With optB88-vdW//r2SCAN+rVV10, we obtain for the reaction MoO2Cl2 → MoO2Cl* + Cl* at a full inhibitor layer of butanethiol (bound by BuSH → C4H9S* + ½ H2; 6.1 per nm²), less one molecule per cell, on bare copper(111) (surface cell area 1.48 nm²) (remark: not checked against measurements; from a constrained structure, not a true saddle; the inhibitors move aside, over an unknown barrier; the top may be a constrained point on the way into the layer) a transition-state level, with the zero of energy at the separated reactants of -0.75 eV and a ΔETS, inhibited minus uninhibited surface, each at its best site of 0.05 eV.
With optB88-vdW//r2SCAN+rVV10, we obtain for the reaction O-H* + Ru(C6H6)(chd) → O-Ru(chd)(C6H6·H)* (Ru(C6H6)(chd) = (benzene)(1,3-cyclohexadiene)ruthenium) on amorphous Al2O3 surface bearing 7.2 OH groups per nm² (surface cell area 1.11 nm²) (remark: r2SCAN+rVV10 missed its lab check on barriers; a lower path may exist; one patch of a glass that a learned potential made; the slab has a lower form) a transition-state level, with the zero of energy at the separated reactants of 0.79 eV.
Calculations on the reaction [C6H13S]* + Mo(CO)6 → [C6H13S]Mo(CO)5* + CO at a full inhibitor layer of hexanethiol (bound by HexSH → C6H13S* + ½ H2; 6.1 per nm²) on bare W(110) (1.48 nm² cell) with optB88-vdW//r2SCAN+rVV10 (remark: not checked against measurements; a higher saddle may lie on the way; from a constrained structure, not a true saddle; the top may be a constrained point on the way into the layer) yield a transition-state level, with the zero of energy at the separated reactants of 2.96 eV.
Calculations on the reaction HfCl4 → HfCl4* (between the inhibitors) at a full inhibitor layer of pivalic acid (bound by tBuCOOH → C5H9O2* + ½ H2; 3.8 per nm²), less one molecule per cell, on bare Ru(0001) (1.57 nm² cell) with r2SCAN+rVV10 (remark: not checked against measurements; the inhibitors move aside, over an unknown barrier; the top may be a constrained point on the way into the layer) yield a transition-state level, with the zero of energy at the separated reactants of -0.06 eV and a surface reaction barrier starting from the adsorbed state of 0.49 eV.
Calculations on the reaction Mo(CO)6 → Mo(CO)5* + CO at a full inhibitor layer of butyltrihydroxysilane (bound by Si(nBu)(OH)3 + NH2* → SiC4H11O3* + NH3; 3.4 per nm²), less one molecule per cell, on amorphous Si3N4 with 4.3 NH2 and 4.3 NH per nm² (1.16 nm² cell) with r2SCAN+rVV10 (remark: not checked against measurements; from a constrained structure, not a true saddle; its edge-sharing tetrahedra may be unusually reactive; one patch of a glass that a learned potential made; the reference layer relaxed to a lower form; the slab has a lower form) yield a transition-state level, with the zero of energy at the separated reactants of 0.76 eV, a surface reaction barrier starting from the adsorbed state of 1.58 eV and a ΔETS, inhibited minus uninhibited surface, each at its best site of 0.22 eV.
With optB88-vdW//r2SCAN+rVV10, we obtain for the reaction [C2H3O2]* + Ru(chd)(CO)3 → [C2H3O2]Ru(chd)(CO)2* + CO (Ru(chd)(CO)3 = tricarbonyl(1,3-cyclohexadiene)ruthenium) at a full inhibitor layer of acetic acid (bound by AcOH + OH* → C2H3O2* + H2O; 3.4 per nm²), less one molecule per cell, on amorphous SiO2 surface bearing 4.1 OH groups per nm² (surface cell area 1.45 nm²) (remark: not checked against measurements; from a constrained structure, not a true saddle; one patch of a glass that a learned potential made; the slab has a lower form) a transition-state level, with the zero of energy at the separated reactants of 0.87 eV and a surface reaction barrier starting from the adsorbed state of 1.73 eV.
With optB88-vdW//r2SCAN+rVV10, we obtain for the reaction Ru(EtCp)* + H2 → RuH(EtCp)* + H* (with that H on an atom that held the fragment) on O-Ru(EtCp)* on amorphous TiO2 (4.1 OH nm⁻²) formed from Ru(EtCp)2 and O-H* by EtCpH elimination (surface cell area 1.46 nm²) (remark: not checked against measurements; one patch of a glass that a learned potential made) a transition-state level, with the zero of energy at the separated reactants of 0.38 eV and an adsorbed-product state energy with respect to the isolated reactants of -0.54 eV.
With optB88-vdW//r2SCAN+rVV10, we obtain for the reaction [C4H9S]* + HfI4 → I* + [C4H9S]HfI3 at a full inhibitor layer of butanethiol (bound by BuSH + OH* → C4H9S* + H2O; 3.3 per nm²) on amorphous HfO2 surface bearing 6.7 OH groups per nm² (surface cell area 1.19 nm²) (remark: not checked against measurements; from a constrained structure, not a true saddle; one patch of a glass that a learned potential made) a transition-state level, with the zero of energy at the separated reactants of -0.66 eV and a surface reaction barrier starting from the adsorbed state of 0.59 eV.
Calculations on the reaction Si-O + NH3 → Si-NH2 + H-O of one molecule with one Si-O bond in Al2SiO5 in non-crystalline form (for cleavage of an individual 1.61 Å Si–O bond chosen for a low-lying transition state, target Si bearing 4 O, departing O shared by 1 Si and 1 Al, bridging angle 122°) with PBE0-D3(BJ) on r2SCAN+rVV10 geometries (remark: barely checked against measurements; a learned potential made the glass; other bonds change too; probably about 0.2 eV too low, to judge by coupled cluster on molecules; the search is unsure in glasses with a metal; the attacked bond doesn't fully break) yield a transition-state energy relative to the gas-phase molecule and pristine glass of 0.50 eV.
Calculations on the reaction MoO2Cl2 → MoO2Cl2* (between the inhibitors) at a full inhibitor layer of ethanethiol (bound by EtSH → C2H5S* + ½ H2; 5.9 per nm²) on bare molybdenum(110) (surface cell area 1.54 nm²) with rev-vdW-DF2//r2SCAN+rVV10 (remark: not checked against measurements; the inhibitors move aside, over an unknown barrier; the top may be a constrained point on the way into the layer) yield a transition-state level, with the zero of energy at the separated reactants of -0.04 eV.
With r2SCAN+rVV10, we obtain for the reaction B-N + NH3 → B-NH2 + H-N of one molecule with one B-N bond in sp²-bonded a-BN (site-averaged over 3 representative bonds) (remark: barely checked against measurements; the glass is a bond-switching model; probably about 0.2 eV too low, to judge by coupled cluster on molecules; at some sites the attacked bond doesn't fully break) a transition-state energy relative to the gas-phase molecule and pristine glass of 1.78 eV.
Calculations on the reaction Ru(tmm)(CO)3 → Ru(tmm)(CO)2* + CO* (Ru(tmm)(CO)3 = tricarbonyl(trimethylenemethane)ruthenium) at a full inhibitor layer of aniline (bound by aniline → aniline*; 1.8 per nm²), less one molecule per cell, on bare Pt(111) (1.67 nm² cell) with rev-vdW-DF2//r2SCAN+rVV10 (remark: not checked against measurements) yield a transition-state level, with the zero of energy at the separated reactants of -3.05 eV, a surface reaction barrier starting from the adsorbed state of 0.27 eV, a ΔETS, inhibited minus uninhibited surface, each at its best site of -0.05 eV and an adsorbed-product state energy with respect to the isolated reactants of -3.46 eV.